DFT results

We ran LAK on r2SCAN geometries on an In atom (bonded to 4 O; 3.33 Å from the defect) at an O vacancy holding one H (charge +1; as H on metal; the missing O was bonded to 2 Ga and 1 Zn; nearest metals Ga at 1.8 Å, Zn at 2.0 Å, Ga at 2.8 Å, Zn at 3.2 Å and In at 3.3 Å) in InGaZnO4 in the amorphous state (remark: such values missed their lab check, which had only other elements; a learned potential made the glass) and found that its C_Q (e²qQ/h) of ¹¹⁵In is 201 MHz.

When an In atom (bonded to 6 O at 2.07 to 2.36 Å) in amorphous In-Ga-Zn oxide (In:Ga:Zn = 3:1:2) (defect-free, quenched sample 4) is calculated with r2SCAN meta-GGA (remark: such values missed their lab check, which had only other elements; a learned potential made the glass), the C_Q (e²qQ/h) of ¹¹⁵In is -214 MHz and the quadrupolar asymmetry parameter ηQ is 0.68.

We ran r2SCAN meta-GGA on an In atom (bonded to 5 O; 3.50 Å from the defect) at an O vacancy holding one H (charge +1; as H on metal; the missing O was bonded to 2 In and 2 Zn; nearest metals Zn at 2.0 Å, In at 2.2 Å, In at 2.2 Å, Zn at 2.5 Å and Zn at 3.5 Å) in amorphous In-Ga-Zn-O (In:Ga:Zn = 2:1:1) (remark: such values missed their lab check, which had only other elements; a learned potential made the glass) and found that its C_Q (e²qQ/h) of ¹¹⁵In is -157 MHz and its quadrupolar asymmetry parameter ηQ is 0.80.

We ran HSE06 on r2SCAN geometries on an In atom (bonded to 6 O at 2.09 to 2.35 Å) (the higher in coupling of 2 such) in In2O3 in the amorphous state (defect-free, quenched sample 1) (remark: such values missed their lab check, which had only other elements; a learned potential made the glass) and found that its C_Q (e²qQ/h) of ¹¹⁵In is 253 MHz.